monoclinic ZrO₂ (space group #14), molybdenum substitutional on zirconium (Mo_Zr), charge 0, spin 1, about C1 symmetry, nucleus: Zr with 7 O at 2.06 to 2.26 Å, 3.45 Å from the atom with the most spin by PBEsol on HSE06 geometries (remark: hardly checked against measurements for such a metal; the isotropic part lacks core polarization) -> ⁹¹Zr anisotropic hyperfine coupling constant b (A∥ = a + 2b) -0.42 MHz